Simulation summary

formula  space group  method  result
BaNiIrGa  R3m, No. 160  r2SCAN  colour parameter L* 78; CIE 1976 a* coordinate 0.00; b* 8; CIELAB chroma C* 8
Y₄SbTe₃  Pm3̄m, No. 221  r²SCAN+rVV10  λ_dip (reflectance) 660 nm; dip reflectivity R_dip 17 %
Ta₃Se₄  C2/m, No. 12  r2SCAN  orbital-resolved DOS at EF for Ta 5d (eV⁻¹ per Ta atom) 0.79; orbital-resolved DOS at EF for Se 4p (eV⁻¹ per Se atom) 0.11
BaNi₂Sn₂  C2/m, No. 12  r2SCAN  first-neighbor distance r(Ni–Sn) 2.52 Å; first-neighbor distance r(Ba–Ni) 3.25 Å
Y₅Ga₃  P4/ncc, No. 130  r2SCAN  imaginary dielectric function ε2 (interband only) at 0.5 eV 45; imaginary dielectric function ε2 (interband only) at 0.75 eV 41; imaginary dielectric function ε2 (interband only) at 1 eV 38; imaginary dielectric function ε2 (interband only) at 1.25 eV 35; imaginary dielectric function ε2 (interband only) at 1.5 eV 27; imaginary dielectric function ε2 (interband only) at 2 eV 11
Rb₆AuI₂Br₃  C2/m, No. 12  r²SCAN with spin–orbit coupling  spin splitting of the valence band 0.00 meV; k-linear spin-splitting coefficient of the valence band 0.00 eV Å; conduction-band spin splitting 0.00 meV; conduction-band spin-splitting coefficient α 0.00 eV Å
In2(CN2)3  R-3c  HSE06  calculated minimum vertical gap between the valence and conduction bands 3.37 eV; calculated fundamental gap including spin–orbit effects 3.37 eV
Ba₃In₂TeO₉  Immm, No. 71  r2SCAN  average volume per atom 14.5 Å3/atom
C12H17ClFNO  P21  r²SCAN+rVV10 shifted to the HSE06 gap  E_onset (direct absorption, α = 1/μm) 5.21 eV; calculated absorption threshold measured from the band-gap energy 0.01 eV; E_onset (direct absorption, α = 10/μm) 5.21 eV; α_dir(589 nm) 0.00 per μm; theoretical maximum power conversion efficiency of a 0.5 μm thick solar cell from direct absorption 0.0 %
KPtTeO₆  P312, No. 149  r2SCAN  avg. Bader vol. (K) 20.8 Å3; avg. Bader vol. (Pt) 12.2 Å3; avg. Bader vol. (Te) 9.0 Å3; avg. Bader vol. (O) 15.6 Å3
V₄MoCr₃  Pmmm, No. 47  r2SCAN  orbital-resolved DOS at EF for V 3d (eV⁻¹ per V atom) 0.85; orbital-resolved DOS at EF for Mo 4d (eV⁻¹ per Mo atom) 0.70; orbital-resolved DOS at EF for Cr 3d (eV⁻¹ per Cr atom) 0.84
C₁₄H₁₃N₃O₃S  P2₁, No. 4  r²SCAN+rVV10  Bader partial charge averaged over C sites 0.16 e; Bader partial charge averaged over H sites 0.21 e; Bader partial charge averaged over O sites -1.34 e; Bader partial charge averaged over N sites -1.40 e; Bader partial charge averaged over S sites 3.19 e
Y₄Ir  I4/m, No. 87  r2SCAN  avg. Bader vol. (Y) 25.8 Å3; avg. Bader vol. (Ir) 38.1 Å3
K₂NaGaO₃  Cmme, No. 67  r2SCAN  VB1–VB2 splitting 0.00 eV
NbRh₅  Cmmm, No. 65  r2SCAN  elastic tensor component C44 182 GPa; elastic tensor component C55 190 GPa; elastic tensor component C66 178 GPa
Fe₁₄CoGa  Cmmm, No. 65  r2SCAN  magnitude of the Ga quadrupole coupling constant 6.61 MHz; highest ν_NQR(Ga) 3.56 MHz